Simulation summary

Vacancy-trapped hydrogen in V (vanadium) (space group Im-3m, #229) (H at a site neighboring 5 V) was studied in DFT-r2SCAN (remark: run without spin, though r2SCAN would give the crystal moments), where its closest H-V contact equals 1.79 angstrom and its off-center displacement of H from the vacancy at the nearest ideal V site equals 1.29 angstrom.